At the GGA-PBEsol level, the (1 1 0) face of CoPt5Ni4 [P4/mmm, no. 123] (slab thickness = 3.8 Å) shows a nearest-neighbor distance averaged over all atoms of 2.501 Å, an extent of the slab's atomic coordinates along the surface normal of 1.866 Å and a minimum interatomic distance of 2.430 Å.
At the HSE level, the (1 1 0) face of Hf3Si [I-4, no. 82] (slab thickness = 7.6 Å) (remark: doubtful: it includes the strain energy of another functional's geometry) shows a surface formation energy of 2.05 J m-2.
At the r²SCAN level, Ag9In5 [P3m1, no. 156] shows a ΔE_f of 0.06 eV/atom.
According to r2SCAN+D3(BJ), the (11-20) face of Cd2SnS2Se [P3m1, no. 156] (slab thickness = 5.9 Å) has an electron work function of 4.43 eV.
At the r²SCAN level, MgSiSbAs [I212121, no. 24] shows a volume of 26.6 A^3/atom.
According to HSE, a neutral As-on-P antisite defect (As_{P}) (site 1 of 2) in ordered InP0.5As0.5 [Cm, no. 8] (periodic cell with 32 atoms) has a theoretical largest eigenvalue gap in the neighborhood of the Fermi level of 0.803 eV and a theoretical HOMO-LUMO gap of 0.803 eV.
At the MEAM (force field) level, Fe2Co5 [C2/m, no. 12] shows a volume of 11.3 A^3/atom.
According to LDA, the (1 0 1) face of ordered Ba1.5Ca0.5Mg [P4/mmm, no. 123] (slab thickness = 8.2 Å) has a DOS within ~0.2 eV of E_F of 1.259 states/eV per atom.
According to PET-OMAD-S (machine-learned potential), Ba2Sr2SeTe3 [Cmmm, no. 65] has a shear modulus (VRH average) of 19.33 GPa, a Hill-averaged Young's modulus of 48.91 GPa, a Γ-point frequency of the computational cell's topmost phonon branch of 138.1 1/cm, a Ba4SeTe3–Sr4SeTe3 mixing energy (Cmmm endmembers as reference) of 16.23 meV/atom, a Poisson's ratio (Hill) of 0.265 and a speed of sound (longitudinal, polycrystalline) of 3.458 km s⁻¹.
At the LDA level, a neutral Pd-on-Al antisite defect (Pd_{Al}) in RhPdNiAl [F-43m, no. 216] (32 atoms per supercell, pure elements as reference) shows a ΔE_f of 2.91 eV.
At the HISS level, Nb substituting for W in WCrFe [Imma] (1 in 12) (remark: doubtful: the cells may differ in a second way, such as a distortion that only some of them made, so their differences needn't come from the stated change) shows a DOS within ~0.4 eV of E_F of 0.520 states/eV per atom.
According to MS1, a thin (001)-oriented layer of Y2Pt6Al (≈12-Å-thick layer with the outermost Pt substituted by Au, indices in the ordered crystal's lattice basis) has a theoretical band-gap energy of 0.00 eV.
According to r²SCAN, a thin (0001)-oriented layer of Hf2Se (approximately 12 Å thick, with Ti on the outermost Hf sites) has a magnetic moment per atom of 0.38 Bohr magnetons per atom.
At the LDA level, a neutral Pb-on-Se antisite defect (Pb_{Se}) in Pb7S5Se2 [I4/mmm, no. 139] (28 atoms per supercell, pure elements as reference) shows a ΔE_f of 1.95 eV.
According to HSE, Ca3SnPb2Hg3O6Cl6 [Cm] has a mean nearest-neighbour (NN) distance of lead for a coordination number of 3 of 2.373 Å and a mean nearest-neighbour (NN) distance of tin for a coordination number of 3 of 2.160 Å.
At the GGA-PBEsol level, the (1 0 0) face of Sc2MnRh3 [Cmmm, no. 65] (slab thickness = 6.5 Å) shows a surface formation energy of 2.01 J m-2.